{"formula": "MnPd4Ag3", "sg": "I4/mmm, no. 139", "xc": "r2SCAN", "interband ε2 (3 eV)": 12, "interband ε2 (5 eV)": 4.7}
{"formula": "VRuIrGa", "sg": "F-43m, no. 216", "xc": "r2SCAN", "interband ε2 (3 eV)": 32, "interband ε2 (5 eV)": 11}
{"formula": "Rh2InGa", "sg": "P4/mmm", "xc": "r2SCAN", "interband ε2 (0.5 eV)": 26, "interband ε2 (0.75 eV)": 22, "interband ε2 (1 eV)": 19, "interband ε2 (1.25 eV)": 18, "interband ε2 (1.5 eV)": 16, "interband ε2 (2 eV)": 14}
{"formula": "Ta2TeSe2", "sg": "P2_1/m, no. 11", "xc": "r2SCAN", "interband ε2 (0.5 eV)": 34, "interband ε2 (0.75 eV)": 19, "interband ε2 (1 eV)": 11, "interband ε2 (1.25 eV)": 9.9, "interband ε2 (1.5 eV)": 8.2, "interband ε2 (2 eV)": 7.3}
{"formula": "Ba4MgAu3", "sg": "Pmm2", "xc": "r2SCAN", "interband ε2 (3 eV)": 4.0, "interband ε2 (5 eV)": 4.8}
{"formula": "Mn2AlC", "sg": "R3m, no. 160", "xc": "r2SCAN", "interband ε2 (3 eV)": 15, "interband ε2 (5 eV)": 14}
{"formula": "CsHgPo", "sg": "Immm, no. 71", "xc": "r2SCAN+rVV10", "interband ε2 (3 eV)": 8.0, "interband ε2 (5 eV)": 3.6}
{"formula": "TiRhZn6", "sg": "P-6m2, no. 187", "xc": "r2SCAN", "interband ε2 (3 eV)": 27, "interband ε2 (5 eV)": 13}
{"formula": "Zn7Ga", "sg": "I4/mmm, no. 139", "xc": "r2SCAN", "interband ε2 (0.5 eV)": 155, "interband ε2 (0.75 eV)": 44, "interband ε2 (1 eV)": 18, "interband ε2 (1.25 eV)": 9.9, "interband ε2 (1.5 eV)": 6.1, "interband ε2 (2 eV)": 4.7}
{"formula": "CaPdPtGa5", "sg": "Imm2", "xc": "r2SCAN", "interband ε2 (3 eV)": 11, "interband ε2 (5 eV)": 6.7}
{"formula": "ordered W0.125Mo0.875", "sg": "R-3m, no. 166", "xc": "r2SCAN", "interband ε2 (3 eV)": 25, "interband ε2 (5 eV)": 24}
{"formula": "Li2Au2GaGe", "sg": "P-6m2, no. 187", "xc": "r2SCAN", "interband ε2 (3 eV)": 10, "interband ε2 (5 eV)": 4.0}
{"formula": "Zr2Ag", "sg": "Cmcm, no. 63", "xc": "r2SCAN", "interband ε2 (3 eV)": 15, "interband ε2 (5 eV)": 6.3}
{"formula": "YSc2Pt", "sg": "Cmcm, no. 63", "xc": "r2SCAN", "interband ε2 (3 eV)": 8.0, "interband ε2 (5 eV)": 8.1}
{"formula": "TmNi2B2C", "sg": "I4/mmm, no. 139", "xc": "r2SCAN", "interband ε2 (3 eV)": 13, "interband ε2 (5 eV)": 5.4}
{"formula": "Hf3Mn2Al", "sg": "P4/mmm, no. 123", "xc": "r2SCAN", "interband ε2 (3 eV)": 27, "interband ε2 (5 eV)": 10}
{"formula": "LaScNi2Al4", "sg": "Amm2, no. 38", "xc": "r2SCAN", "interband ε2 (0.5 eV)": 50, "interband ε2 (0.75 eV)": 22, "interband ε2 (1 eV)": 34, "interband ε2 (1.25 eV)": 30, "interband ε2 (1.5 eV)": 27, "interband ε2 (2 eV)": 21}
{"formula": "Ca3Ag6Sn5", "sg": "Immm, no. 71", "xc": "r2SCAN", "interband ε2 (3 eV)": 14, "interband ε2 (5 eV)": 5.8}
{"formula": "ScZrAs2", "sg": "I4_1/amd, no. 141", "xc": "r2SCAN", "interband ε2 (0.5 eV)": 27, "interband ε2 (0.75 eV)": 16, "interband ε2 (1 eV)": 9.3, "interband ε2 (1.25 eV)": 7.9, "interband ε2 (1.5 eV)": 7.5, "interband ε2 (2 eV)": 8.9}
{"formula": "CaZr4Ir5", "sg": "P4/mmm, no. 123", "xc": "r2SCAN", "interband ε2 (0.5 eV)": 98, "interband ε2 (0.75 eV)": 50, "interband ε2 (1 eV)": 34, "interband ε2 (1.25 eV)": 22, "interband ε2 (1.5 eV)": 17, "interband ε2 (2 eV)": 11}
{"formula": "Ag3TeS4", "sg": "I-42m, no. 121", "xc": "r2SCAN+rVV10", "interband ε2 (0.5 eV)": 8.0, "interband ε2 (0.75 eV)": 7.0, "interband ε2 (1 eV)": 2.3, "interband ε2 (1.25 eV)": 2.7, "interband ε2 (1.5 eV)": 3.3, "interband ε2 (2 eV)": 7.4}
{"formula": "Pt2CuAg", "sg": "R-3m, no. 166", "xc": "r2SCAN", "interband ε2 (3 eV)": 10, "interband ε2 (5 eV)": 5.2}
{"formula": "UBN", "sg": "Cmcm", "xc": "r2SCAN", "interband ε2 (3 eV)": 11, "interband ε2 (5 eV)": 6.8}
{"formula": "TiTa", "sg": "P4/nmm, no. 129", "xc": "r2SCAN", "interband ε2 (0.5 eV)": 99, "interband ε2 (0.75 eV)": 59, "interband ε2 (1 eV)": 44, "interband ε2 (1.25 eV)": 28, "interband ε2 (1.5 eV)": 19, "interband ε2 (2 eV)": 9.9}